Calculated properties

Compound & Symmetry & System & Method & Remark & Result \\
\hline
Al2 In1 N5 Sc2 & R-3m, #166 & V$_{\mathrm{Al}}^{0}$ center, 40-atom simulation cell & PBE & doubtful: the moment doesn't fit the electron count, so bands are partly filled on this k-mesh & net spin magnetization integrated over the cell 1.428 Bohr magnetons; maximum atom-resolved spin moment 0.236 Bohr magnetons \\
K2NiF4-type Sr$_2$VO$_4$(001) surface & - & slab thickness = 19.2 Å & PBEsol & - & magnetic moment 0.11 μB/atom \\